Calculated properties

In₃Se₄ in R3̄m, Mn dopant on an In site (Mn_In) (3-fold site), site fraction 1/12 / r²SCAN+rVV10 / DOS within ~0.4 eV of EF 0.135 states/eV per atom / near-EF spin polarization -2.32 % / cell spin magnetic moment 4.949 Bohr magnetons / highest spin magnetic moment among all atomic sites 4.428 Bohr magnetons
ScNiAlN in P4/nmm, (100) face, 8.3 Å thin film / r²SCAN+rVV10 / specific surface energy 1.90 J m-2
CoRuP₂ in P2₁/m, neutral P-on-Co antisite defect (P_Co), 32-site supercell, all Δμ = 0 relative to the elemental phases / vdW-DF-cx (remark: doubtful: it includes the strain energy of another functional's geometry) / defect formation energy 2.99 eV
MgNiSi₃ in I4mm, neutral Si-on-Mg antisite defect (Si_Mg), cell size N_atoms = 25 / HSE06 hybrid DFT / DOS within ~0.4 eV of EF 0.227 states/eV per atom
Mo₃ReS₆Se₂ in Pmm2, neutral S-on-Se antisite defect (S_Se), cell size N_atoms = 24 / r²SCAN+D3(BJ) (remark: doubtful: the cells may differ in a second way, such as a distortion that only some of them made, so their differences needn't come from the stated change) / largest host-atom relaxation distance 0.211 Å
Ba2NbO4 in I4/mmm / optPBE-vdW / DOS within ~0.2 eV of EF 0.410 states/eV per atom
Hf2N2Se in Immm, (010) surface, 12.3 Å film / HISS / electron affinity 2.52 eV
CuAu-type NiPt, Si dopant on a Pt site (Si_Pt), site fraction 1/16 / GAM (remark: doubtful: it includes the strain energy of another functional's geometry) / substitutional energy -2.08 eV